DFT results

DFT-PBEsol gives Fe6GeGa (P-6m2) a density ρ of 8.614 g cm⁻³, a mean nearest-neighbour (NN) spacing of 2.474 Å, a length of lattice vector a of 5.076 Å, a c-axis lattice parameter of 4.125 Å and a mean bond length at the Fe site for 12-fold coordination of 2.529 Å.

DFT (r2SCAN) predicts that PtIrB4 (Pmm2) has a density ρ of 12.15 g cm⁻³, a mean nearest-neighbour (NN) spacing of 1.910 Å, a mean bond length at the Ir site for 8-fold coordination of 2.214 Å and a mean bond length at the Pt site for 8-fold coordination of 2.236 Å.

DFT-PBEsol predicts that Mg2PtGd5La (Amm2) has a density ρ of 7.655 g cm⁻³, a mean nearest-neighbour (NN) spacing of 3.111 Å, a length of lattice vector a of 3.647 Å, a lattice constant b of 15.62 Å, a c-axis lattice parameter of 8.901 Å and a mean bond length at the La site for 2-fold coordination of 2.975 Å.

DFT (r2SCAN) gives AgCu3Ti4Zr4 (Cm) a density ρ of 6.663 g cm⁻³, a mean nearest-neighbour (NN) spacing of 2.747 Å, a length of lattice vector a of 8.779 Å, a lattice constant b of 8.759 Å, a c-axis lattice parameter of 5.957 Å and an angle β between the conventional lattice vectors a and c of 111.5 degrees.

DFT (r2SCAN) gives Ru2Cu3Al5 (C2/m) a density ρ of 6.273 g cm⁻³, a mean nearest-neighbour (NN) spacing of 2.476 Å, a length of lattice vector a of 11.45 Å, a lattice constant b of 4.048 Å, a c-axis lattice parameter of 7.136 Å and an angle β between the conventional lattice vectors a and c of 122.4 degrees.

DFT (r2SCAN) predicts that Sr4In2Au6SnGe7 (I-42m) has a density ρ of 8.806 g cm⁻³, a mean nearest-neighbour (NN) spacing of 2.771 Å, a mean bond length at the Sn site for 4-fold coordination of 2.775 Å and a mean bond length at the Ge site for 4-fold coordination of 2.693 Å.

DFT-PBEsol gives Zn2CdMgSi2O8 (Pm) a density ρ of 5.634 g cm⁻³, a mean nearest-neighbour (NN) spacing of 1.878 Å, a length of lattice vector a of 5.061 Å, a lattice constant b of 2.820 Å, a c-axis lattice parameter of 9.329 Å and an angle β between the conventional lattice vectors a and c of 91.21 degrees.

DFT (r2SCAN) predicts that BiZnTiLa2AsO2 (I2_12_12_1) has a density ρ of 7.029 g cm⁻³, a mean nearest-neighbour (NN) spacing of 2.505 Å, a length of lattice vector a of 5.885 Å, a lattice constant b of 5.932 Å, a c-axis lattice parameter of 19.13 Å and a mean bond length at the As site for 4-fold coordination of 2.580 Å.

DFT-PBEsol predicts that YLa3O6 (Cm) has a density ρ of 6.530 g cm⁻³, a mean nearest-neighbour (NN) spacing of 2.326 Å, a length of lattice vector a of 13.63 Å, a lattice constant b of 3.860 Å, a c-axis lattice parameter of 6.642 Å and an angle β between the conventional lattice vectors a and c of 118.9 degrees.

DFT (r2SCAN) gives Hg2CdAg3P3S12 (C2) a density ρ of 4.246 g cm⁻³, a mean nearest-neighbour (NN) spacing of 2.191 Å, a length of lattice vector a of 18.89 Å, a lattice constant b of 9.602 Å, a c-axis lattice parameter of 5.976 Å and an angle β between the conventional lattice vectors a and c of 108.4 degrees.

DFT (r2SCAN) predicts that Bi4AuAgK4Cs6 (C2/m) has a density ρ of 4.984 g cm⁻³, a mean nearest-neighbour (NN) spacing of 3.385 Å, a length of lattice vector a of 20.36 Å, a lattice constant b of 6.342 Å, a c-axis lattice parameter of 10.99 Å and an angle β between the conventional lattice vectors a and c of 100.3 degrees.

DFT-PBEsol predicts that Zn2Au3Cu3Ba8 (Fmm2) has a density ρ of 6.454 g cm⁻³, a mean nearest-neighbour (NN) spacing of 2.976 Å, a length of lattice vector a of 9.167 Å, a lattice constant b of 9.219 Å, a c-axis lattice parameter of 24.49 Å and a mean bond length at the Au site for 2-fold coordination of 2.714 Å.

DFT-PBEsol gives Zr8Au4Zn3Hg (Immm) a density ρ of 10.64 g cm⁻³, a mean nearest-neighbour (NN) spacing of 2.928 Å, a length of lattice vector a of 6.029 Å, a lattice constant b of 8.283 Å, a c-axis lattice parameter of 11.96 Å and a mean bond length at the Zn site for 12-fold coordination of 2.968 Å.

DFT (r2SCAN) predicts that AgAuIn3Ni (I4/mmm) has a density ρ of 10.29 g cm⁻³, a mean nearest-neighbour (NN) spacing of 2.844 Å, a length of lattice vector a of 4.280 Å, a c-axis lattice parameter of 24.93 Å, a mean bond length at the Au site for 12-fold coordination of 2.973 Å and a mean bond length at the In site for 12-fold coordination of 3.064 Å.

DFT (r2SCAN) predicts that SnGaCuSiO6 (R3) has a density ρ of 6.146 g cm⁻³, a mean nearest-neighbour (NN) spacing of 1.864 Å, a length of lattice vector a of 5.092 Å, a c-axis lattice parameter of 13.57 Å, a mean bond length at the Sn site for 6-fold coordination of 2.074 Å and a mean bond length at the Si site for 6-fold coordination of 1.808 Å.

DFT (r2SCAN) predicts that Si3GeC6 (Cm) has a density ρ of 3.849 g cm⁻³, a mean nearest-neighbour (NN) spacing of 1.723 Å, a length of lattice vector a of 10.15 Å, a lattice constant b of 3.014 Å, a c-axis lattice parameter of 7.407 Å and an angle β between the conventional lattice vectors a and c of 119.3 degrees.

r²SCAN+D3(BJ) predicts that WSTe (Amm2) has a density ρ of 8.900 g cm⁻³, a mean nearest-neighbour (NN) spacing of 2.569 Å and a mean bond length at the Te site for 3-fold coordination of 2.693 Å.

DFT (r2SCAN) gives PdCuTa3 (Fmm2) a density ρ of 14.65 g cm⁻³, a mean nearest-neighbour (NN) spacing of 2.733 Å, a mean bond length at the Pd site for 14-fold coordination of 2.918 Å and a mean bond length at the Cu site for 14-fold coordination of 2.899 Å.

DFT (r2SCAN) predicts that Zn4La2Ge2CN (C2/m) has a density ρ of 6.852 g cm⁻³, a mean nearest-neighbour (NN) spacing of 2.233 Å, a length of lattice vector a of 12.25 Å, a lattice constant b of 3.895 Å, a c-axis lattice parameter of 7.217 Å and an angle β between the conventional lattice vectors a and c of 90.23 degrees.

DFT (r2SCAN) gives Mg6Si3Ge (Amm2) a density ρ of 2.624 g cm⁻³, a mean nearest-neighbour (NN) spacing of 2.617 Å, a length of lattice vector a of 4.048 Å, a lattice constant b of 9.716 Å, a c-axis lattice parameter of 9.742 Å and an average distance from Si to the nearest atom of 2.357 Å.

DFT (r2SCAN) predicts that W5Ti3O16 (P1) has a density ρ of 9.058 g cm⁻³, a mean nearest-neighbour (NN) spacing of 1.990 Å, a length of lattice vector a of 6.383 Å, a lattice constant b of 6.769 Å, a c-axis lattice parameter of 6.823 Å and a mean bond length at the Ti site for 7-fold coordination of 2.052 Å.

hybrid DFT (HSE06) predicts that Ba2Ca2Ag4TeS3F4 (I4mm) has a density ρ of 5.547 g cm⁻³, a mean nearest-neighbour (NN) spacing of 2.574 Å, a length of lattice vector a of 5.911 Å, a c-axis lattice parameter of 18.61 Å, a mean bond length at the Te site for 4-fold coordination of 2.835 Å and a mean bond length at the S site for 4-fold coordination of 2.697 Å.

DFT (r2SCAN) predicts that CdZnAg4Ge2Se6Te2 (Pm) has a density ρ of 5.664 g cm⁻³, a mean nearest-neighbour (NN) spacing of 2.491 Å, a length of lattice vector a of 7.548 Å, a lattice constant b of 8.166 Å, a c-axis lattice parameter of 7.573 Å and an angle β between the conventional lattice vectors a and c of 111.3 degrees.

DFT (r2SCAN) predicts that Pd2ZrHfGe2 (Pmn2_1) has a density ρ of 10.25 g cm⁻³, a mean nearest-neighbour (NN) spacing of 2.611 Å, a length of lattice vector a of 3.946 Å, a lattice constant b of 6.681 Å, a c-axis lattice parameter of 7.715 Å and a mean bond length at the Zr site for 15-fold coordination of 3.099 Å.